fluorinated anatase TiO2(001), with 4.7 terminal F per nm², recoil ejection of TiF from the surface, kick along the outward normal to the group TiF as a whole, which has 4 Ti-O bonds to the surface and whose Ti lies 1.45 Å below the highest atom, 1.28 nm² cell at 0 K by r²SCAN → average Ti-O bond length to the surface before the kick 1.94 Å, intra-group Ti-F bond length in the unkicked structure 1.76 Å, total QTAIM charge of the group prior to recoil 1.70 e, initial Bader charge of the Ti recoil atom 2.27 e, mean partial charge from Bader analysis on the oxygen attached to it before momentum transfer -1.14 e